Calculated properties

1. α-cristobalite SiO2(101) slab bearing 4.9 single silanols (≡Si-OH) per square nanometer of surface, band of the antisymmetric C-H stretch of CH3 bonded to O (2 modes per cell) at the reacting site after the step O-H* + Hf(MeCp)2Me(OMe) → O-Hf(MeCp)Me(OMe)* + MeCpH, 1.6 nm² cell: r2SCAN+rVV10 (remark: the product may have lower forms) bond length averaged over the stretching bonds 1.095 angstrom, longitudinal interatomic force constant (Cartesian IFC) of the bond 29.3 eV/Å²